We ran r2SCAN+rVV10 on the reaction Hf(NO3)4 → Hf(NO3)3* + NO3* at a full inhibitor layer of acetic acid (bound by AcOH + OH* → C2H3O2* + H2O; 6.7 per nm²), less one molecule per cell, on a-HfO2 with a surface OH coverage of 6.7 per nm² (1.19 nm² cell) (remark: an unconfirmed saddle; one patch of a glass that a learned potential made) and found that its shortest reacting Hf–O distance at the TS (of 5) is 2.31 Å and its largest of 5 reacting Hf–O interatomic distances at the saddle point is 3.11 Å.

We ran r2SCAN+rVV10 on the reaction [C2H5O]* + HfCl4 → Cl* + [C2H5O]HfCl3 at a full inhibitor layer of ethanol (bound by EtOH → C2H5O* + ½ H2; 7.8 per nm²), less one molecule per cell, on clean distorted cubic-phase TaN(100) (1.54 nm² cell) (remark: an unconfirmed saddle; the ideal slab's distortion is peculiar to this cell) and found that its interatomic distance between the reacting hafnium and oxygen atoms at the transition state is 3.04 Å, its interatomic distance between the reacting chlorine and tantalum atoms at the transition state is 3.58 Å, its interatomic distance between the reacting hafnium and chlorine atoms at the transition state is 2.31 Å and its interatomic distance between the reacting oxygen and tantalum atoms at the transition state is 2.20 Å.

We ran r2SCAN+rVV10 on the reaction [C4H7O2]* + HfCl4 → Cl* + [C4H7O2]HfCl3* at a full inhibitor layer of butanoic acid (bound by nPrCOOH → C4H7O2* + ½ H2; 6.1 per nm²), less one molecule per cell, on Cu(111) (clean surface) (1.48 nm² cell) and found that its interatomic distance between the reacting hafnium and oxygen atoms at the transition state is 2.40 Å, its interatomic distance between the reacting hafnium and chlorine atoms at the transition state is 3.18 Å and its interatomic distance between the reacting chlorine and copper atoms at the transition state is 2.59 Å.